DFT results

Formula & Symmetry & Case & Functional & Result \\
\hline
InBi & P4/nmm & +1.5% biaxial strain in the (100) plane & PBEsol & density of states within about 0.2 eV of the Fermi level 0.282 states/eV per atom; mean Fermi velocity 6.613 10⁵ m/s; energy relative to the unstrained cell 2.475 meV/atom; mean in-plane stress, positive in tension 0.822 GPa \\
cubic TiTa3 & Fm-3m & - & LDA & density of states within about 0.2 eV of the Fermi level 1.646 states/eV per atom; mean Fermi velocity 4.433 10⁵ m/s \\
tetragonal EuSrTi2O6 & I-42m & at 4 GPa & r2SCAN & density of states within about 0.2 eV of the Fermi level 0.711 states/eV per atom; spin polarisation near the Fermi level 82.88 %; largest spin moment on one atom 6.379 μB \\
orthorhombic LuFeGe2 & Cmcm & (001) plane strained biaxially by -3% & r2SCAN & density of states within about 0.2 eV of the Fermi level 0.771 states/eV per atom; energy relative to the unstrained cell 9.088 meV/atom; mean in-plane stress, positive in tension -2.905 GPa \\
W2B & I4/mcm & +3.6% shear strain between [001] and [100] & SG4 & density of states within about 0.2 eV of the Fermi level 0.562 states/eV per atom \\
rhombohedral HfTa4CN4 & R3m & - & SCAN+rVV10 & density of states within about 0.2 eV of the Fermi level 0.340 states/eV per atom \\
orthorhombic AuLi2 & Immm & - & LDA & density of states within about 0.2 eV of the Fermi level 0.280 states/eV per atom; mean Fermi velocity 7.864 10⁵ m/s \\
orthorhombic In3As2Sb & Immm & (001) plane strained biaxially by +3% & PBEsol & density of states within about 0.2 eV of the Fermi level 0.581 states/eV per atom; energy relative to the unstrained cell 10.45 meV/atom; mean in-plane stress, positive in tension 2.283 GPa \\
monoclinic Sc2Cr2CSi2 & C2/m & at 8 GPa & SCAN+rVV10 & density of states within about 0.2 eV of the Fermi level 0.319 states/eV per atom \\
tetragonal La2HfScGa4 & P4/mmm & - & r2SCAN & density of states within about 0.2 eV of the Fermi level 0.599 states/eV per atom \\
PtNO2F6 & Cmmm & at 6 GPa & r2SCAN+D3(BJ) & density of states within about 0.2 eV of the Fermi level 0.503 states/eV per atom; spin polarisation near the Fermi level -92.47 %; largest spin moment on one atom 0.461 μB \\
tetragonal NbCo4Ti5 & P4/mmm & - & PBEsol & density of states within about 0.2 eV of the Fermi level 1.104 states/eV per atom; spin polarisation near the Fermi level 3.97 %; largest spin moment on one atom 0.248 μB \\